Computed values

crystal  system  theory  remark  result
amorphous In-Ga-Zn oxide (In:Ga:Zn = 2:2:1)  In atom (bonded to 5 O; 3.47 Å from the defect) at interstitial H (charge -1; as a hydroxyl; nearest metals Ga at 2.4 Å, In at 2.4 Å, Zn at 2.5 Å, Zn at 2.7 Å and In at 3.1 Å)  r²SCAN  such values missed their lab check, which had only other elements; a learned potential made the glass; metals trap two of the electrons, and in HSE06 such forms are almost never as stable as charge +1; includes a lasting rearrangement of the glass  ¹¹⁵In C_Q -251 MHz; ηQ 0.51
amorphous In-Ga-Zn oxide (In:Ga:Zn = 4:2:3)  In atom (bonded to 5 O; to 6 O without the defect; 2.04 Å from the defect) at an O vacancy (charge +2; the missing O was bonded to 2 In, 1 Ga and 1 Zn; nearest metals In at 2.0 Å, Zn at 2.3 Å, Ga at 2.3 Å, In at 2.7 Å and In at 3.4 Å)  LAK on r²SCAN geometries  such values missed their lab check, which had only other elements; a learned potential made the glass; the structure isn't a minimum in HSE06  ¹¹⁵In C_Q 273 MHz
indium zinc oxide (amorphous, 2 In per 1 Zn)  In atom (bonded to 6 O at 2.11 to 2.37 Å), quenched sample no. 1, free of defects  r²SCAN  such values missed their lab check, which had only other elements; a learned potential made the glass  ¹¹⁵In C_Q 178 MHz; ηQ 0.79
InGaZnO4 (amorphous, quench rate = 3 K/ps)  In atom (bonded to 6 O at 2.13 to 2.40 Å), quenched sample no. 1, free of defects  HSE06 on r²SCAN geometries  such values missed their lab check, which had only other elements; a learned potential made the glass  ¹¹⁵In C_Q 161 MHz
indium gallium oxide (amorphous, 2 In per 1 Ga)  In atom (bonded to 6 O at 2.11 to 2.49 Å), quenched sample no. 1, free of defects  HSE06 on r²SCAN geometries  such values missed their lab check, which had only other elements; a learned potential made the glass; the sign means little, as η is near 1  ¹¹⁵In C_Q -202 MHz
non-crystalline In–Ga–Zn oxide with [In]:[Ga]:[Zn] = 5:1:6  In atom (bonded to 6 O; 2.53 Å from the defect) at interstitial H (charge -1; as a hydroxyl; nearest metals In at 2.2 Å, Zn at 2.4 Å, Zn at 2.5 Å, In at 2.5 Å and In at 2.9 Å)  r²SCAN  such values missed their lab check, which had only other elements; a learned potential made the glass; metals trap two of the electrons, and in HSE06 such forms are almost never as stable as charge +1; includes a lasting rearrangement of the glass  ¹¹⁵In C_Q -175 MHz; ηQ 0.65
amorphous In-Ga-Zn oxide (In:Ga:Zn = 3:1:1)  In atom (bonded to 5 O; 3.25 Å from the defect) at interstitial H (charge -1; as H on metal; nearest metals In at 1.8 Å, Ga at 1.9 Å, In at 2.8 Å, In at 3.0 Å and In at 3.2 Å)  LAK on r²SCAN geometries  such values missed their lab check, which had only other elements; a learned potential made the glass; usually not the lowest form at this charge  ¹¹⁵In C_Q 131 MHz
non-crystalline In–Ga–Zn oxide with [In]:[Ga]:[Zn] = 1:2:1  In atom (bonded to 5 O; 3.45 Å from the defect) at an O vacancy holding two H (charge 0; as two H on metals; the missing O was bonded to 1 In, 2 Ga and 1 Zn; nearest metals Zn at 1.9 Å, Ga at 2.0 Å, In at 2.2 Å, Ga at 3.0 Å and Ga at 3.2 Å)  HSE06 on r²SCAN geometries  such values missed their lab check, which had only other elements; a learned potential made the glass; includes a lasting rearrangement of the glass; the sign means little, as η is near 1  ¹¹⁵In C_Q -304 MHz
indium gallium oxide (amorphous, 3 In per 1 Ga)  In atom (bonded to 6 O; 2.74 Å from the defect) at interstitial H (charge -1; as a hydroxyl; nearest metals Ga at 2.5 Å, Ga at 2.5 Å, In at 2.5 Å, In at 2.6 Å and In at 2.7 Å)  LAK on r²SCAN geometries  such values missed their lab check, which had only other elements; a learned potential made the glass; metals trap two of the electrons, and in HSE06 such forms are almost never as stable as charge +1; the sign means little, as η is near 1  ¹¹⁵In C_Q 242 MHz
non-crystalline In–Ga–Zn oxide with [In]:[Ga]:[Zn] = 3:1:2  In atom (bonded to 6 O at 2.10 to 2.31 Å), quenched sample no. 5, free of defects  r²SCAN with semicore states  such values missed their lab check, which had only other elements; a learned potential made the glass  ¹¹⁵In C_Q 233 MHz
non-crystalline In–Ga–Zn oxide with [In]:[Ga]:[Zn] = 3:2:1  In atom (bonded to 5 O and 1 H; to 5 O without the defect; 1.97 Å from the defect) at an O vacancy holding one H (charge +1; as H on metal; the missing O was bonded to 2 In and 2 Ga; nearest metals Ga at 2.1 Å, In at 2.2 Å, In at 2.2 Å, Ga at 2.4 Å and In at 3.5 Å)  r²SCAN  such values missed their lab check, which had only other elements; a learned potential made the glass  ¹¹⁵In C_Q -211 MHz; ηQ 0.25
non-crystalline In–Ga–Zn oxide with [In]:[Ga]:[Zn] = 4:1:1  In atom (bonded to 6 O; 3.99 Å from the defect) at an O vacancy holding two H (charge 0; as two H on metals; the missing O was bonded to 3 In and 1 Zn; nearest metals In at 2.1 Å, In at 2.1 Å, In at 2.1 Å, In at 3.3 Å and In at 3.8 Å)  r²SCAN  such values missed their lab check, which had only other elements; a learned potential made the glass; includes a lasting rearrangement of the glass  ¹¹⁵In C_Q -186 MHz; ηQ 0.74
non-crystalline In–Ga–Zn oxide with [In]:[Ga]:[Zn] = 10:1:1  In atom (bonded to 5 O at 2.08 to 2.21 Å), quenched sample no. 1, free of defects  r²SCAN  such values missed their lab check, which had only other elements; a learned potential made the glass  ¹¹⁵In C_Q -201 MHz; ηQ 0.74
indium zinc oxide (amorphous, 1 In per 1 Zn)  In atom (bonded to 7 O; to 6 O without the defect; 2.81 Å from the defect) at interstitial H (charge -1; as a hydroxyl; nearest metals Zn at 2.4 Å, Zn at 2.5 Å, In at 2.5 Å, In at 2.6 Å and In at 2.7 Å)  r²SCAN  such values missed their lab check, which had only other elements; a learned potential made the glass; it may ionize in a larger cell; metals trap two of the electrons, and in HSE06 such forms are almost never as stable as charge +1; includes a lasting rearrangement of the glass  ¹¹⁵In C_Q -126 MHz; ηQ 0.89
indium zinc oxide (amorphous, 5 In per 1 Zn)  In atom (bonded to 5 O at 2.06 to 2.22 Å), quenched sample no. 2, free of defects  r²SCAN with semicore states  such values missed their lab check, which had only other elements; a learned potential made the glass  ¹¹⁵In C_Q 144 MHz
non-crystalline In–Ga–Zn oxide with [In]:[Ga]:[Zn] = 5:1:3  In atom (bonded to 6 O at 2.14 to 2.22 Å), quenched sample no. 1, free of defects  r²SCAN  such values missed their lab check, which had only other elements; a learned potential made the glass  ¹¹⁵In C_Q 114 MHz; ηQ 0.77